Simulation summary

At the SevenNet-l3i5+D3(BJ) (machine-learned potential) level, NbS2F2 (#2) (at 1 GPa) shows a volume per atom of 16.3 Å3/atom.
At the HSE06 level, SrZn2P (#119) (on the lattice of SrAu2P) shows a D(E) averaged from about 0.2 eV below to about 0.2 eV above E_F of 0.302 states/eV per atom and an average Fermi velocity of 6.546 10⁵ m/s.
According to HSE06, CdAlSiN3 (#4) (+3% biaxial strain in the (100) plane) has a theoretical E_g^dir of 3.802 eV, a strain energy of 24.29 meV per atom and a mean in-plane normal stress in the tension-positive convention of 11.25 GPa.
At the PBEsol level, La4SnSe3 (#139) shows an incompressibility of 68 GPa.
According to AM05, Pt3Cd (#221) (remark: without LO-TO splitting) has a highest Γ-point phonon frequency of 196 cm⁻¹.
According to HSE06, Cs2KIrH6 (#225) has a wavenumber of the lowest-lying optical phonon at the Brillouin zone centre (negative if imaginary) of 67.74 cm⁻¹.
According to PET-OMat-S (machine-learned potential), LaNbGe (#129) has an incompressibility of 52 GPa.
At the rMS-RPBEl level, In7N3As3Sb (#44) (-2.4% uniaxial strain along [001]) shows a D(E) averaged from about 0.4 eV below to about 0.4 eV above E_F of 0.135 states/eV per atom.
According to PBEsol, YCd2AsO6 (#146) has a conduction-band effective mass of 0.28 m_0.
According to LDA, Mg2ZnCdTe4 (Pm) (remark: doubtful: it includes the strain energy of another functional's geometry) has a mixing energy relative to MgCdTe2 and MgZnTe2 in the Pmn21 structure of 3.221 meV per atom.
At the PET-MAD-S 1.6 (machine-learned potential) level, ordered Mg0.5Cd0.5In2O4 (#216) shows a longitudinal sound velocity v_l (polycrystalline) of 5.766 km/s, a S-wave velocity of the polycrystalline material of 2.825 km/s and a θ_D from elastic constants of 398.3 K.
At the HSE06 level, BaMgPtO3 (#12) shows a theoretical band gap of 2.66 eV.
According to PET-OMat-S (machine-learned potential), Ca3In6Bi2Sb (#12) has a Hill shear modulus of 9.94 GPa, a VRH Young's modulus of 27.22 GPa, an ω_max(Γ) of the simulation cell of 164.7 cm⁻¹, a mixing energy relative to CaIn2Bi and CaIn2Sb in the P4/mmm structure of -0.138 meV per atom, a VRH Poisson's ratio of 0.370 and a longitudinal sound velocity v_l (polycrystalline) of 2.713 km/s.
According to r2SCAN+D3(BJ), Mo3S4SeTe (#8) (at 4 GPa) has a theoretical band gap of 0.69 eV.
According to LDA, Sn2PtS3Se3 (P3m1) (+1.2% uniaxial strain along [0001]) (remark: doubtful: it relaxed to a cell whose proportions differ from the given one's by over 8%) has a volume per atom of 21.5 Å3/atom.
At the HISS+SOC level, Ca2MgY (P4mm) shows a D(E) averaged from about 0.2 eV below to about 0.2 eV above E_F of 1.060 states/eV per atom and an average Fermi velocity of 2.924 10⁵ m/s.